DFT results

Compound, Symmetry, System, Theory, Remark, Result, observed
Y2S2Se, No. 71, "point defect As_S, substitution level 1/14", AM05, -, calculated widest DOS gap near the Fermi level EF 1.120 eV; calculated energy gap between occupied and unoccupied states 0.071 eV, -
MoSi3C4, No. 25, -, r2SCAN+SOC, -, enthalpy of formation 0.05 eV/atom, -
CaMgGa2, No. 123, "point defect Al_Mg, substitution level 1/8", optPBE-vdW, -, N(E) within ~0.4 eV of EF 0.352 states/eV per atom, -
Ag4Al3, No. 1, "point defect V_Ag (q = 0) (site 3 of 4), cell size N_atoms = 28", r²SCAN, -, N(E) within ~0.4 eV of EF 0.289 states/eV per atom, -
TiCoSi, No. 189, -, rMS-RPBEl, "doubtful: the average over energy may be far from the value at the Fermi level itself, and can even change the other way", N(E) within ~0.4 eV of EF 0.638 states/eV per atom, -
VMn5Ga4, P4/mmm, -, GGA-PBEsol, -, elastic constant C13 130.1 GPa; elastic constant C33 133.7 GPa; elastic constant C44 98.39 GPa; maximum site-projected spin moment 2.381 Bohr magnetons; Poisson's ratio from the Hill-averaged bulk and shear moduli 0.309; longitudinal sound speed in the polycrystalline material 5.331 km s⁻¹, -
YAlGe, I4/mmm, "neutral Y vacancy, 30-atom cell, from the pure elements", HSE06, doubtful: it includes the strain energy of another functional's geometry, formation energy 3.04 eV, -
Hg2Zn2S3Te, No. 6, "point defect Sb_Te (next to 3 Hg and 1 Zn), substitution level 1/4", MACE-MPA-0 (machine-learned potential), -, ΔE_sub 0.85 eV, -
CaHfCu4Al2, No. 187, "point defect W_Hf, substitution level 1/4", r²SCAN, -, N(E) within ~0.4 eV of EF 0.378 states/eV per atom, -
Mn3IrRhSe8, No. 8, -, HISS, not the ground state, N(E) within ~0.4 eV of EF 0.141 states/eV per atom; degree of spin polarisation around EF 98.13 %; maximum site-projected spin moment 4.678 Bohr magnetons; ΔH_mix relative to Mn3Rh2Se8 (C2/m) and Mn3Ir2Se8 (C2/m) 0.291 meV/atom, -
GeSiCSn, No. 6, "point defect V_Sn (q = 0) (site 1 of 2), pure-element reservoirs, 32-atom supercell", r²SCAN, -, formation energy 0.05 eV, -
InCrO2 (11-20), No. 166, thickness t = 6.0 Å, LDA, doubtful, N(E) within ~0.2 eV of EF 0.400 states/eV per atom, -
MoMnFeGa, F-43m, "Sn substituting for Ga, 1 in 8", r²SCAN, -, ΔE_sub 1.31 eV, -
Co3Ni (100), No. 59, thickness t = 4.0 Å, PBEsol+SOC, -, net magnetic moment μ 1.45 μ_B/atom, -
SrBiCuS3, No. 63, -, DD-RSH-CAM, -, calculated band gap Eg 2.40 eV, -
2H-WS2, P63/mmc, "neutral Ar interstitial, 24-atom cell", r2SCAN+D3(BJ), -, calculated widest DOS gap near the Fermi level EF 0.854 eV; calculated energy gap between occupied and unoccupied states 0.854 eV, "undoped WS2 (2H, P63/mmc): band gap 1.35 eV (bulk)"